Computed values

Formula; System; Method; Remark; Result
Si(111) covered by 1 ML H (one per top Si atom); etch step (*Si)GeI3 + H(g) → *Si• + GeHI3(g) (H• breaking the last Ge-Si back bond, from the Ge side), 1.15 nm² surface cell; r²SCAN+rVV10; "not checked against measurements; its electronic state is in doubt"; "reaction energy (from the separated reactants to the adsorbed products, before desorption) -0.96 eV; desorption energy of the gaseous product 0.38 eV"
bare Ir(111) slab; S atom (bonded to 2 O, and to 2 Ir of the surface) of intact adsorbed SO2, surface coverage 0.98 nm⁻²; RPBE ΔSCF on r²SCAN+rVV10 geometries; -; core-level S 2p3/2 binding energy (from the Fermi level, calibrated to one measured line) 165.10 eV
reactant complex of the gas-phase reaction HfCpCl3 + SiH3OH → Hf(OSiH3)CpCl2 + HCl; "singlet; second reactant: a molecular model of a lone silanol, in its smallest model; surface modeled: silica"; ωB97X-D3(BJ); -; "H-Cl distance (bond that the reaction forms) 2.35 Å; H-Cl Mayer bond order (bond that the reaction forms) 0.06"
the gas-phase reaction AlCl3(NMe3) → AlCl3 + NMe3; -; ωB97M-V//PBE0-D3(BJ); this method missed its lab check; "bond dissociation enthalpy at 298 K 183.9 kJ/mol; Gibbs energy of reaction at 298 K and 1 bar 132 kJ/mol; Gibbs energy of reaction at 500 K and 1 bar 96 kJ/mol; Gibbs energy of reaction at 700 K and 1 bar 61 kJ/mol"
the reaction Mo(CH2CHCH2)Cp(CO)2(g) + 5/2 N2H4(g) → Mo(s) + CH2CCH2(g) + 5 HCN(g) + 2 CO(g) + 11/2 H2(g); -; rev-vdW-DF2; this method missed its lab check, putting depositions too far uphill; "electronic reaction energy 9.03 eV; reaction free energy with each gas at 1 bar (200 °C) 0.38 eV; reaction free energy with each gas at 1 bar (300 °C) -1.07 eV; reaction free energy with each gas at 1 bar (400 °C) -2.52 eV"
amorphous mixed oxide of indium, gallium and zinc in the atomic proportions 10:1:1; "O atom (bonded to 2 In and 1 Zn; 3.22 Å from the defect) at an O vacancy (charge +2; the missing O was bonded to 3 In; nearest metals In at 2.3 Å, In at 2.5 Å, In at 3.0 Å, In at 3.2 Å and In at 3.5 Å)"; DFT (r2SCAN); "such values missed their lab check; a learned potential made the glass"; "quadrupole coupling C_Q of ¹⁷O 4.42 MHz; field-gradient asymmetry η 0.56"
Au2 cluster adsorbed on the bare theta-TaN(0001) surface with Ta termination; energetically best arrangement flat on the substrate; DFT (PBEsol); -; "shortest Au-Au distance within the cluster 2.96 Å; shortest distance to a surface Ta atom 2.69 Å; net Bader charge on the cluster -1.27 e; net Hirshfeld spin moment on the cluster 0.0 μB; adhesion energy against the free cluster frozen in this shape (positive if bound) 7.32 eV"
dried a-SiO2 substrate with strained Si exposed at the surface and free OH at 1.4 groups/nm²; reaction BCl3 → BCl2* + Cl* (opening one of the surface's Si-O bonds), 1.45 nm² supercell; HSE06-D3(BJ)//r²SCAN+rVV10; "r2SCAN+rVV10 missed its lab check on barriers; one patch of a glass that a learned potential made; the slab has a lower form"; "activation barrier (from the adsorbed state) 0.34 eV; transition-state energy (relative to the separated reactants) -0.32 eV"